Simulation summary

According to DD-PBE0 on HSE06 geometries, a nearest-neighbor Si_{Hf}–Cu_{i} pair in monoclinic hafnia in P21/c (q = 0, S = 1/2, approximately C1 symmetry) has a net spin magnetization summed over all Cu sites of 0.38 electrons, a net spin magnetization summed over all Hf sites of 0.03 electrons, a net spin magnetization summed over all O sites of 0.30 electrons and a net spin magnetization summed over all Si sites of 0.29 electrons.